Computed values

r2SCAN+D3(BJ) run on Hf₂Se₇TeZr₂ (No. 8), +2% [001] uniaxial strain (remark: doubtful: the gap is so narrow that the bands may be crossed or inverted) finished: calculated minimum direct energy gap = 0.102 eV
DFT-LDA run on C3I3N3 (R-3c) finished: calculated minimum direct energy gap = 1.815 eV
DFT (PBEsol) run on RhIn2 (Fm-3m) finished: average volume per atom = 20.7 Å³ per atom
HSE06 hybrid DFT run on ScAgMo2O8 (P-3m1) finished: average volume per atom = 16.0 Å³ per atom
r2SCAN+rVV10 run on vanadium platinum sulfide (VPt₂S₆) (No. 164) finished: DOS within ~0.2 eV of EF = 0.270 states/eV per atom, degree of spin polarisation around EF = 71.74 %, largest atomic spin magnetic moment = 1.389 μ_B
DFT (PBEsol) run on CaPdSi3 (Cmmm) (remark: without LO-TO splitting) finished: highest phonon wavenumber at q = 0 (without LO–TO splitting) = 479 cm-1
EAM (force field) run on NiPd3Au3Al (Ama2) (remark: doubtful: it relaxed to a cell whose proportions differ from the given one's by over 8%) finished: VRH shear modulus G = 39.03 GPa, Young's modulus (Voigt–Reuss–Hill average) = 108.0 GPa, largest normal-mode wavenumber at the simulation cell's Brillouin-zone center = 272.8 cm-1, total-energy difference E − E(ordered C2/c) = -3.265 meV atom⁻¹, isotropic Poisson ratio (VRH) = 0.384, longitudinal sound velocity vl (polycrystalline) = 3.933 km s⁻¹
r2SCAN meta-GGA run on intermetallic NiSc (No. 221) finished: DOS within ~0.2 eV of EF = 0.620 states/eV per atom, mean Fermi speed = 6.518 10⁵ m/s
HSE06 hybrid DFT run on chromium iron rhodium germanide (CrFeRhGe) (No. 216) (remark: doubtful: the run may have ended in a false, metastable or unconverged electronic or spin state) finished: frequency of the lowest Γ-point optical mode (negative values denote imaginary frequencies) = -237.1 cm-1
HSE06 hybrid DFT run on NaS (Cmce) finished: electron effective mass = 0.62 mₑ
HISS run on intermetallic AgAl₄ (No. 166) finished: DOS within ~0.2 eV of EF = 0.242 states/eV per atom
HSE06 hybrid DFT run on cadmium bismuth oxide (Cd₂Bi₂O₇) (No. 12) finished: calculated minimum direct energy gap = 1.484 eV
HSE12s run on barium lanthanum germanide (BaLaGe₂) (No. 63) finished: calculated band gap = 0.00 eV
SevenNet-0 (machine-learned potential) run on intermetallic VMn₂ (No. 139) finished: enthalpy of formation = -0.17 eV/atom
DFT (PBEsol) run on indium aluminum nitride (In₇AlN₈) (No. 38) finished: enthalpy of formation = -0.15 eV/atom
PET-OMat-S (machine-learned potential) run on vanadium nickel silicide (VNiSi₃) (No. 65) (remark: doubtful: it relaxed to a cell whose proportions differ from the given one's by over 8%) finished: average volume per atom = 13.9 Å³ per atom